Simulation summary

crystal	case	method	remark	result
an SnS-type monolayer of Si2STe (Si and S above, Si and Te below)	in a form with no polar shift, on its own relaxed lattice	r2SCAN+rVV10	not checked against measurements; the gap closes away from the polar form, so it's sensitive to the k-mesh	energy referenced to the polar state 301.53 meV per 4-atom cell
single SnSe sheet adopting the SnS crystal structure	at +2% strain along the armchair axis with the other axis held, in a form that is relaxed from a start with the two planes slid opposite ways, and the metals close together between the chalcogens, on the polar form's lattice	DFT (PBEsol)	not checked against measurements	energy referenced to the polar state 285.44 meV per 4-atom cell
2D PbSnSeTe sheet with the SnS prototype structure, Sn and Te on the upper face and Pb and Se on the lower face	lowest form kept from a search in a 2×2 cell, on the polar form's lattice, space group Cm	r2SCAN+rVV10	not checked against measurements; only roughly relaxed, and may have returned to the polar or another known form	energy referenced to the polar state 1.00 meV per 4-atom cell; absolute electrostatic potential step across it 0.52 V; separation of the two outermost atomic planes 2.97 angstrom
an SnS-type monolayer of PbGeSSe (Ge and S above, Pb and Se below)	in a form that is relaxed from a start with the two planes slid opposite ways, and the metals close together between the chalcogens, on the polar form's lattice	DFT (PBEsol)	not checked against measurements	energy referenced to the polar state 192.57 meV per 4-atom cell
single PbS sheet adopting the SnS crystal structure	in a form with no polar shift, on its own relaxed lattice	DFT-LDA	not checked against measurements; it has no polar well	energy referenced to the polar state -0.01 meV per 4-atom cell
2D SnGeSeTe sheet with the SnS prototype structure, Ge and Te on the upper face and Sn and Se on the lower face	in a form that is relaxed from a start with the two planes slid opposite ways, and the metals close together between the chalcogens, on the polar form's lattice	DFT-LDA	not checked against measurements	energy referenced to the polar state 233.82 meV per 4-atom cell
an SnS-type monolayer of SiS	in a form with the cell's two metals shifted opposite ways, on the polar form's lattice	r2SCAN meta-GGA	not checked against measurements; the gap closes away from the polar form, so it's sensitive to the k-mesh; the gap closes, so it's sensitive to the k-mesh	energy referenced to the polar state 349.71 meV per 4-atom cell
an SnS-type monolayer of SnSiSeTe (Si and Te above, Sn and Se below)	in a form with the polar displacement along the diagonal, on its own relaxed lattice	r2SCAN meta-GGA	not checked against measurements; the gap closes away from the polar form, so it's sensitive to the k-mesh	energy referenced to the polar state 42.52 meV per 4-atom cell